{"compound": "La2O2Se", "space_group": "P-3m1", "method": "PBE", "theoretical minimum direct band gap [eV]": 2.805}
{"compound": "LiSr₃", "space_group": "#225", "method": "PBE", "average DOS within approximately ±0.4 eV of the Fermi level [states/eV per atom]": 0.970, "product of resistivity and electron mean free path, averaged over directions [10⁻¹⁶ Ω m²]": 25.12}
{"compound": "tetragonal Fe₂B", "method": "r2SCAN", "lattice parameter a [angstrom]": 5.091, "unit-cell parameter c [angstrom]": 4.236, "expt.": "a = 5.078, c = 4.249 Å (tetragonal)"}
{"compound": "MnLiAs", "space_group": "#129", "system": "Cᵢ×, simulation box of 24 atoms", "method": "PBEsol", "maximum host-atom displacement [angstrom]": 0.310}
{"compound": "SnBiSbTe4", "system": "neutral Sb vacancy in a sheet, 28-atom cell, from the pure elements", "method": "MACE-MPA-0 (machine-learned potential)", "E_form [eV]": 0.98}
{"compound": "Pb2HfZrO6", "space_group": "R3m", "system": "neutral H interstitial, 30-atom cell, from the pure elements", "method": "PBEsol", "E_form [eV]": 2.32}
{"compound": "TaScC₂", "space_group": "#166", "system": "(11-20)-oriented surface, 9.5 Å thick layer", "method": "PBE", "remark": "doubtful: it includes the strain energy of another functional's geometry", "surface energy γ [J m⁻²]": 3.12}
{"compound": "NbSe₂", "system": "V_Se× in a sheet, biaxially strained in plane by +2.4%, supercell of 36 atoms, niobium-rich", "method": "optB88-vdW", "remark": "doubtful: it includes the strain energy of another functional's geometry", "E_form [eV]": 0.60}
{"compound": "BaMg2Zn2Si3", "space_group": "P-4m2", "system": "Hf substituting for Ba, 1 in 4", "method": "r2SCAN", "average DOS within approximately ±0.4 eV of the Fermi level [states/eV per atom]": 0.222}
{"compound": "Zn₆Cd₃Mg₃Se₄S₈", "space_group": "#8", "method": "PBE", "me* [m0]": 0.16}
{"compound": "FeCoO4", "space_group": "P2/m", "method": "HSE06", "largest local magnetic moment (spin contribution) [μB]": 2.893}
{"compound": "MgCd5S3Se3", "space_group": "Pm", "system": "neutral Se interstitial, 24-atom cell", "method": "PBEsol", "maximum host-atom displacement [angstrom]": 1.348}
{"compound": "cubic PbCsCl₃", "space_group": "#221", "method": "LDA (VWN)", "theoretical Eg [eV]": 1.89}
{"compound": "Nb₂HfC₃", "space_group": "#12", "method": "PET-OMAD-S (machine-learned potential)", "remark": "without LO-TO splitting", "ω_max(Γ) [cm^-1]": 675}
{"compound": "MoS2", "system": "sheet", "method": "rSCAN", "valence band maximum below the vacuum level [eV]": 6.16}
{"compound": "ordered MoSe₀.₅Te₁.₅", "space_group": "#156", "system": "Se_Mo× (next to 3 Se and 3 Te), 24-atom supercell, referenced to the pure elements", "method": "PBE", "remark": "doubtful: it includes the strain energy of another functional's geometry", "E_form [eV]": 4.12}
{"compound": "GaBP₂", "space_group": "#156", "system": "(11-20)-oriented surface, 7.0 Å thick layer", "method": "SCAN", "valence band maximum below the vacuum level [eV]": 5.40}
{"compound": "BaBiS2F", "system": "sheet", "method": "HSE06@PBE", "EA [eV]": 4.37}
{"compound": "NiPt", "space_group": "P-6m2", "system": "(11-20) surface, 8.0 Å film", "method": "PBEsol", "surface energy γ [J m⁻²]": 2.28}
{"compound": "Pb₃C₂Ge", "space_group": "#156", "system": "(11-20)-oriented surface, 4.0 Å thick layer", "method": "PET-OMAD-S (machine-learned potential)", "surface energy γ [J m⁻²]": 0.65}
{"compound": "AlCoNa₂O₄", "space_group": "#12", "system": "V_O× (next to 2 Al and 1 Co), simulation box of 32 atoms", "method": "PBEsol", "average outward movement of the atoms coordinating the defect site [angstrom]": 0.021, "maximum host-atom displacement [angstrom]": 0.150}
{"compound": "ordered Si₂.₅Ge₀.₅N₄", "space_group": "#9", "system": "O_N (site 8 of 8), 1-in-16 replacement", "method": "PBEsol", "substitution energy [eV]": 0.98}
{"compound": "RuCuAl4", "space_group": "R-3m", "system": "Pb substituting for Al (next to 1 Cu and 3 Ru), 1 in 16", "method": "MS2", "remark": "doubtful: the average over energy may be far from the value at the Fermi level itself, and can even change the other way", "average DOS within approximately ±0.4 eV of the Fermi level [states/eV per atom]": 0.373}
{"compound": "NbTiO₄", "space_group": "#119", "method": "PBEsol", "atomic volume [Å³/atom]": 12.1}
{"compound": "ZnBa₃P₂S", "space_group": "#123", "system": "(110)-oriented surface, 13.2 Å thick layer", "method": "SevenNet-0 (machine-learned potential)", "surface energy γ [J m⁻²]": 0.27}
{"compound": "SnLi₄Ge₃N₄O₄", "space_group": "#1", "method": "PBEsol", "Ge–neighbour distance averaged over the 4 closest atoms [angstrom]": 1.840}
{"compound": "PtBaP", "space_group": "#198", "system": "Oᵢ×, simulation box of 24 atoms", "method": "PBEsol", "maximum host-atom displacement [angstrom]": 0.119}
{"compound": "IrPt4", "space_group": "I4/m", "system": "Ga substituting for Pt, 4.17% Ga", "method": "rev-vdW-DF2", "average DOS within approximately ±0.4 eV of the Fermi level [states/eV per atom]": 1.334}
{"compound": "sphalerite (ZnS)", "system": "Hᵢ×, 32-atom supercell, referenced to the pure elements", "method": "PBEsol", "E_form [eV]": 2.39}
{"compound": "CuPt-ordered Ga₀.₅Al₀.₅As", "space_group": "#160", "system": "(11-20)-oriented surface, 4.0 Å thick layer", "method": "HSE06@PBE", "EA [eV]": 3.39}
{"compound": "BaSrHf2O6", "space_group": "Imm2", "method": "PW91", "me* [m0]": 0.61}
{"compound": "InAlNa₂Si₄O₁₂", "space_group": "#5", "method": "HSE06@PBE", "theoretical maximum gap around the Fermi energy [eV]": 6.013, "theoretical energy separation between the highest filled and lowest empty states [eV]": 6.013}